First-principles data

We ran rev-vdW-DF2 on the reaction MoH2Cp2* → MoH2(Cp)* + (Cp)* on Mo(110) precovered with 1.7 (Cp) per nm² (1.75 nm² cell) (remark: the barrier may be far too high, as the path may not begin at the reactant's lowest pose) and found that its breaking Mo-C bond distance at the TS is 2.75 Å, its abs(ν_imag) at the TS, rigid slab is 72 cm^-1, its net Bader charge on the adsorbate in the activated complex is -1.58 e and its E_ZPE(TS) − E_ZPE(IS) is -0.01 eV.